{"compound": "trigonal TaPt₃S₄Se₄", "space_group": "No. 156", "method": "rVV10", "density of states within about 0.4 eV of the Fermi energy [states/eV per atom]": 0.275}
{"compound": "monoclinic W₃O₈", "space_group": "No. 13", "system": "point defect Nb_W (site 1 of 2), 1 in 12", "method": "DFT-HSE06", "remark": "doubtful: the cell isn't fully relaxed", "density of states within about 0.4 eV of the Fermi energy [states/eV per atom]": 0.217}
{"compound": "K2MgCoH6", "space_group": "P-3", "system": "neutral K vacancy, 30-atom cell", "method": "DFT-r2SCAN", "density of states within about 0.4 eV of the Fermi energy [states/eV per atom]": 0.229}
{"compound": "orthorhombic SrZn₂Al₅", "space_group": "No. 71", "method": "TM", "remark": "doubtful", "density of states within about 0.4 eV of the Fermi energy [states/eV per atom]": 0.293}
{"compound": "Co2NiCu3Al6", "space_group": "P1", "system": "Mg substituting for Cu (site 2 of 3), 1 in 9", "method": "DFT-PBEsol", "density of states within about 0.4 eV of the Fermi energy [states/eV per atom]": 0.366, "spin polarisation near the Fermi level [%]": -1.56, "maximum local spin moment [μB]": 0.115}
{"compound": "orthorhombic CuAu₅Ag₂In₆Sn₂", "space_group": "No. 42", "method": "DFT-r2SCAN", "remark": "doubtful", "density of states within about 0.4 eV of the Fermi energy [states/eV per atom]": 0.305}
{"compound": "triclinic Co₄Pd₃Pt₃Ni₂", "space_group": "No. 1", "method": "DFT-r2SCAN", "density of states within about 0.4 eV of the Fermi energy [states/eV per atom]": 0.834, "spin polarisation near the Fermi level [%]": -61.89, "maximum local spin moment [μB]": 2.179, "excess enthalpy over a mechanical mixture of Cm Co₂Pd₃Ni and Cm Co₂Pt₃Ni [meV atom⁻¹]": -15.11}
{"compound": "tetragonal Ca₃ScAu₄", "space_group": "No. 123", "method": "DFT-PBEsol", "density of states within about 0.4 eV of the Fermi energy [states/eV per atom]": 0.593}
{"compound": "hexagonal BaPt₄In₆", "space_group": "No. 187", "system": "point defect Al_In (12-fold site), 1 in 18", "method": "HISS", "density of states within about 0.4 eV of the Fermi energy [states/eV per atom]": 0.264}
{"compound": "cubic RhPtGe", "space_group": "No. 216", "system": "neutral point defect Vac_Pt, 24-atom cell", "method": "DFT-HSE06", "density of states within about 0.4 eV of the Fermi energy [states/eV per atom]": 0.299}
{"compound": "tetragonal TiV₂Sn", "space_group": "No. 131", "system": "point defect Nb_Ti, 25% Nb", "method": "OFR2", "remark": "doubtful: the cells may differ in a second way, such as a distortion that only some of them made, so their differences needn't come from the stated change", "density of states within about 0.4 eV of the Fermi energy [states/eV per atom]": 1.319}
{"compound": "Y2RuIr3Si4", "space_group": "P-4m2", "system": "Sn substituting for Si (site 2 of 3), 1 in 16", "method": "DFT-r2SCAN", "density of states within about 0.4 eV of the Fermi energy [states/eV per atom]": 0.464}
{"compound": "CaAuAl2", "space_group": "Cmcm", "system": "Zn substituting for Al, 1 in 16", "method": "DFT-r2SCAN", "density of states within about 0.4 eV of the Fermi energy [states/eV per atom]": 0.319}
{"compound": "monoclinic YAsO", "space_group": "No. 8", "system": "point defect Cl_O, 1 in 10", "method": "TM", "density of states within about 0.4 eV of the Fermi energy [states/eV per atom]": 0.153}
{"compound": "Hf4InTe8", "space_group": "R-3m", "system": "neutral In interstitial, 26-atom cell", "method": "r2SCAN+SOC", "density of states within about 0.4 eV of the Fermi energy [states/eV per atom]": 0.415}
{"compound": "rock salt zirconium(IV) carbide", "space_group": "No. 225", "method": "PBEsol+U", "density of states within about 0.4 eV of the Fermi energy [states/eV per atom]": 0.158}